Calculated properties

r2SCAN meta-GGA predicts that AlB3PSb2As (Pm) (remark: doubtful: the cell and its end members may not have kept one structure) has a formation energy referenced to the Pm phases of AlB3PAs3 and AlB3PSb3 of -52.56 meV per atom.